Simulation summary

According to RPBE//rev-vdW-DF2, H transfer from adsorbed H2O to adsorbed acac, giving Hacac* + OH*, on Co(0001) (Hacac: acetylacetone (enol), acac: acetylacetonate) (remark: not checked against measurements) has an energy change of the surface reaction, each species adsorbed on its own of 0.20 eV.
At the a collision-limit estimate on PBE0-D3(BJ) level, the gas-phase reaction CrCp(CO)2(NO) → CrCp(CO)2 + NO (remark: not checked against measurements) shows a log₁₀ of the upper-bound high-pressure-limit rate coefficient in s⁻¹ at 200 °C of -6.7, a log₁₀ of the upper-bound high-pressure-limit rate coefficient in s⁻¹ at 300 °C of -2.1 and a log₁₀ of the upper-bound high-pressure-limit rate coefficient in s⁻¹ at 400 °C of 1.1.
According to LAK on r2SCAN geometries, an In atom (bonded to 6 O at 2.07 to 2.30 Å) in amorphous InGaZnO4 generated with a cooling rate of 270 K/ps (quenched structure 2, no defects) (remark: such values missed their lab check, which had only other elements; a learned potential made the glass) has a nuclear quadrupole interaction constant C_Q(¹¹⁵In) of -133 MHz.
According to r2SCAN, Si-site Ir (Ir(Si)) in α-quartz silicon(IV) oxide (space group P3221) (energetically preferred configuration in each charge state) (remark: the supercell may bias an open shell's anisotropy; not checked against measurements) has a strain derivative of the defect formation energy, dE_f/dε, for biaxial tension in the (001) plane, q = -1, E_F at the VBM of 2 meV/%, a minimum ∂E_form/∂ε over orientations, uniaxial tension along [100] with lateral relaxation, charge state -1, Fermi level at E_v of -51 meV/% and an upper limit over orientations of the formation energy vs. tensile strain slope, uniaxial stress along [100], charge -1, Fermi energy at the valence band edge of 29 meV/%.